Calculated properties

Ti in place of one Si atom 0.5 Å below the Si-terminated tetragonal WSi2(112) surface, Ti relaxes off the site | BEEF-vdW on rescaled rev-vdW-DF2 geometries (remark: the same calculation in rev-vdW-DF2 missed its lab check on pure metals) | reaction energy ΔE for host + Ti(s) → Ti-substituted host + Si(s): 0.02 eV | E<sub>segr</sub> from a like site at 4.4 Å depth to this site (negative if exothermic): -0.61 eV
Mg-doped polar orthorhombic ZrO<sub>2</sub> (Pca2₁) with Mg on 9.38% of cation sites and charge-compensating vacancies on 4.69% of O sites, stress-free, Zr<sub>29</sub>Mg<sub>3</sub>O<sub>61</sub> SQS supercell, one configuration | PBEsol (remark: not checked against measurements; a more distorted form of the stress-free polar phase is lower) | mean optical dielectric constant: 5.25
clean Al-terminated RhAl(111) surface (CsCl-type structure), (1×1) surface cell | r2SCAN | surface interlayer relaxation Δd<sub>12</sub>/d<sub>0</sub> (negative for contraction): -0.1 %
HfNiGe (Pnma), r2SCAN structure, axes b < a < c | PBEsol + Boltzmann transport with a constant mean free path (remark: the same calculation in r2SCAN missed its lab check; so anisotropic that a polycrystal's value can lie far from the mean) | low-field Hall coefficient R<sub>0</sub> for H ∥ a at T = 295 K: -124 ×10⁻¹⁰ m³/C | weak-field ordinary Hall coefficient at 295 K with the magnetic field along the b axis: -14.4 ×10⁻¹⁰ m³/C | ordinary part of the weak-field Hall coefficient at 295 K for H//c (R<sub>H</sub> < 0 if electron-like): 80.8 ×10⁻¹⁰ m³/C | directional mean of the ordinary Hall coefficient for ω<sub>cτ</sub> ≪ 1 at 295 K (R<sub>H</sub> < 0 for electrons): -19.1 ×10⁻¹⁰ m³/C
clean Si-Co-Si trilayer-terminated CoSi<sub>2</sub>(111), F atom (bonded to Si of the surface; one of 2 alike) of reacted MoF6 (split into F4Mo (on Co and Si) and 2 × F (on Si)), at a coverage of 0.91/nm² | r2SCAN+rVV10 (remark: other products may be lower) | d(F–Si_surf): 1.60 angstrom | z − z(top heavy atom of the adsorbate-free surface): 1.5 angstrom
clean (110) surface of tungsten, reaction Ta(NtBu)(NMe2)3 → Ta(NtBu)(NMe2)2* + NMe2* (Ta(NtBu)(NMe2)3 = (tert-butylimido)tris(dimethylamido)tantalum) at a full inhibitor layer of (dimethylamino)trimethylsilane (bound by SiMe3(NMe2) → SiC5H14N* + ½ H2; 2.0 per nm²), 10 Pa gas pressure, 1.48 nm² cell | transition-state theory on optB88-vdW//r2SCAN+rVV10 (remark: not checked against measurements; the inhibitors move aside, over an unknown barrier; the product can fall back, so it assumes a further step that takes 1 s; with estimated vibrations) | log10 of net reaction events per site per second at 150 °C, disregarding competing reactions: -34.6 | log10 of net reaction events per site per second at 250 °C, disregarding competing reactions: -31.7 | log10 of net reaction events per site per second at 350 °C, disregarding competing reactions: -29.6
isolated neutral Na–I diatomic system, lowest electronic state found, relative to the separated-atom limit | scalar-relativistic LDA (remark: not checked against measurements) | interatomic potential at 1.8 Å: 2.365 eV | interatomic potential at 2 Å: -0.923 eV | interatomic potential at 2.2 Å: -2.593 eV
β-Si3N4 (P63/m), Ge on Si's site, neutral | r2SCAN | on-site force constant of Ge along the softest direction: 31.3 eV/Å² | intermediate principal value of the onsite force-constant tensor Φ<sub>ii</sub> of the germanium atom: 34.4 eV/Å² | maximum principal value of the onsite force-constant tensor Φ<sub>ii</sub> of the germanium atom: 38.2 eV/Å²
fluorine interstitial (F_i) in a-In-Ga-Zn-O with In:Ga:Zn = 1:4:1, site of a twofold-coordinated fluoride anion at charge -1, F–Ga and F–Zn distances of 1.90 and 2.01 Å respectively, Fermi energy at the conduction band edge, with respect to ½F<sub>2</sub> | HSE06 (relaxed in HSE06) (remark: a learned potential made the glass; not checked against measurements; one site in one model) | energy required to form the defect in charge state -1: -3.30 eV
dissociation of adsorbed TaH into adsorbed Ta and H on Si-terminated TaSi<sub>2</sub>(10-12) | r2SCAN+rVV10//rev-vdW-DF2 (remark: the same calculation in rev-vdW-DF2 missed its lab check; the surface itself rearranges) | activation energy from the adsorbed reactant: 0.54 eV
beta-MgAgSb (P4/nmm) | r2SCAN | unit-cell edge length a: 4.395 angstrom | c: 6.895 angstrom
SiCl<sub>3</sub>OCH(CH<sub>3</sub>)<sub>2</sub> adsorbed on the Si/Ti-terminated Ti<sub>5</sub>Si<sub>3</sub>(0001) surface | RPBE//rev-vdW-DF2 (remark: the same calculation in rev-vdW-DF2 missed its lab check; its magnetic state may differ from rev-vdW-DF2's; the program warned about an electronic state; some starts fell apart, so it may be short-lived) | surface binding energy of the adsorbate, E<sub>b</sub> (negative if bound): -0.79 eV | formation energy against CH<sub>4</sub>(g), H<sub>2</sub>O(g), SiH<sub>4</sub>(g), HCl(g) and H<sub>2</sub>(g): -1.03 eV
wurtzite GaN (P6<sub>3</sub>mc), Hg<sub>Ga</sub> defect, charge state -1, free-carrier scattering neglected, defect concentration 1 × 10²⁰ cm⁻³, directionally averaged | PBEsol (partly with r2SCAN force constants) + T-matrix and Boltzmann transport (remark: the same calculation in r2SCAN missed its lab check on dopants that give free carriers; the defect's scattering is probably a little low; from a small supercell, whose images affect the defect strongly) | LTC at 300 K with the defect modelled solely by changes in interatomic force constants: 130 W/mK
orthorhombic TiSi<sub>2</sub> (Fddd), C54 phase, b < a < c, uniaxial tension along [010], all other stress components relaxed | r2SCAN | min. phonon freq. (15% tensile strain, small-supercell q-points, excl. Γ acoustic modes, imaginary if < 0): 0.70 THz
α-cristobalite SiO<sub>2</sub>(101) precovered with 4.9 F/nm², with a further 2.5 HF/nm² adsorbed, 1.63 nm² surface cell | r2SCAN+rVV10 (remark: a rebuilt layer, which a real surface needn't reach; from a provisional projection) | average F–Si ICOHP of added F bonded to 1 Si: -9.20 eV | average covalent bond order ICOBI between F and Si for newly added F bonded to 1 Si: 0.69
glassy InGaZnO<sub>4</sub>, 96 O atoms, melt-quench model no. 8, without defects | r2SCAN (remark: not checked against measurements; a learned potential made the glass) | standard deviation of the initial-state O 1s core-level shift across atoms: 0.37 eV | minimum initial-state ΔBE(O 1s) referenced to the average BE: -1.04 eV | highest O 1s binding energy shift from the atoms' average in the initial-state approximation: 0.99 eV
orthorhombic Rh<sub>2</sub>Si (Pnma), N<sub>i</sub> defect | LAK + defect scattering theory (remark: not checked against measurements) | average residual resistivity per at.% over crystal directions, dilute limit: 44.5 μΩ cm per at.%
cubic Cu (Fm-3m), suspended (111)-oriented film, 0.62 nm in thickness,, 3-atomic-layer slab, ordered N adsorption on the top side at a coverage of 9 × 10¹⁴ atoms/cm², conduction along [1-21] at 300 K | r2SCAN (remark: not checked against measurements; the adsorbed layer is unstable against desorbing as molecules) | Sharvin conductance per unit width with E<sub>F</sub> shifted by -0.2 eV: 6.47 G₀/nm | Sharvin conductance per unit width with E<sub>F</sub> shifted by -0.1 eV: 6.67 G₀/nm | Sharvin conductance per unit width with E<sub>F</sub> shifted by +0.1 eV: 5.24 G₀/nm | Sharvin conductance per unit width with E<sub>F</sub> shifted by +0.2 eV: 4.05 G₀/nm
ZrCl<sub>4</sub> on Ge(100)(2×1) with a single OH and a single H on each dimer, the OH groups aligned on one side of the row, associative (non-dissociative) adsorption at 0.78 nm⁻² | r2SCAN+rVV10 (remark: not checked against measurements; at best metastable, as a reacted form is lower in r2SCAN+rVV10) | adsorption energy, negative when adsorption is favourable: -1.63 eV
amorphous ternary oxide containing gallium and zinc in a mole ratio of 1 to 1, Ga atom (bonded to 5 O; 2.40 Å from the defect) at interstitial H (charge -1; as a hydroxyl; nearest metals Ga at 2.4 Å, Ga at 2.5 Å, Zn at 2.5 Å, Ga at 2.7 Å and Ga at 2.9 Å) | r2SCAN (remark: such values missed their lab check; a learned potential made the glass; metals trap two of the electrons, and in HSE06 such forms are almost never as stable as charge +1; includes a lasting rearrangement of the glass) | ⁷¹Ga QCC (C_Q): -10.5 MHz | electric field gradient asymmetry parameter: 0.82
the reaction Ru(EtCp)(dmpd)* → Ru(CH3C(CH)CHC(CH2)CH3)(EtCp)* + H* on Ru(10-15), dmpd: 2,4-dimethylpentadienyl | optB88-vdW//rev-vdW-DF2 (remark: the same calculation in rev-vdW-DF2 missed its lab check) | activation energy from the adsorbed reactant: 0.38 eV | apparent activation barrier, referenced to the gas-phase reactant: -3.79 eV
amorphous In-Ga-Zn oxide (In:Ga:Zn = 4:2:3), In atom (bonded to 6 O at 2.12 to 2.38 Å), defect-free, quenched sample 2 | r2SCAN (remark: such values missed their lab check, which had only other elements; a learned potential made the glass; the sign means little, as η is near 1) | C_Q (e²qQ/h) of ¹¹⁵In: 181 MHz | electric field gradient asymmetry parameter: 0.90
wurtzite AlN | PBEsol | unit-cell edge length a: 3.113 angstrom | c: 4.982 angstrom; vs measured: a = 3.112 Å (wurtzite)
amorphous InGaZnO_x (In/Ga/Zn molar ratio 2/3/1), O atom (bonded to 1 In and 3 Ga; 3.71 Å from the defect) at interstitial H (charge -1; as H on metal; nearest metals Zn at 1.6 Å, Ga at 2.6 Å, Ga at 2.7 Å, Ga at 3.1 Å and Ga at 3.1 Å) | LAK on r2SCAN geometries (remark: such values missed their lab check; a learned potential made the glass; usually not the lowest form at this charge; the sign means little, as η is near 1) | ¹⁷O C_Q: 2.66 MHz